When an In atom (bonded to 5 O; to 6 O without the defect; 2.74 Å from the defect) at interstitial H (charge +1; as a hydroxyl; nearest metals In at 2.5 Å, In at 2.6 Å, Zn at 2.6 Å, In at 2.7 Å and Zn at 2.7 Å) in amorphous In-Ga-Zn-O (In:Ga:Zn = 5:1:3) is calculated with LAK on r2SCAN geometries (remark: such values missed their lab check, which had only other elements; a learned potential made the glass), the QCC C_Q for In-115 is 286 MHz.